Calculated properties

We ran HSE06 hybrid DFT on the HgGa2Se2 (010) surface (C2/m) (3.7 Å thick film) and found that its electron affinity is 3.5 eV.
We ran mBEEF on the (100) surface of In2GaPSb2 (I-4m2) (10.9 Å film) and found that its electron affinity is 4.2 eV.
When the RbSb2Se4 (001) surface (P-1) (9.3 Å thick film) is calculated with r2SCAN meta-GGA, the electron affinity is 3.3 eV.
When the point defect P_Si in a sheet of SiC (doped with 2.78% phosphorus) is calculated with HISS, the electron affinity is 2.2 eV.
We ran HSE06 hybrid DFT on the MgCd3S3Se (11-20) surface (P3m1) (10.4 Å thick film) and found that its electron affinity is 3.8 eV.
We ran HSE06 hybrid DFT on the (010) surface of In2Ga2N3As (Cm) (5.1 Å film) and found that its electron affinity is 4.3 eV.
When the FrNa2P (100) surface (Pmmn) (7.4 Å thick film) is calculated with r2SCAN+D4, the electron affinity is 2.6 eV.
When the Rb2ReI6 (111) surface (Fm-3m) (19.4 Å thick film) is calculated with HSE06 hybrid DFT (remark: not the ground state), the electron affinity is 4.0 eV.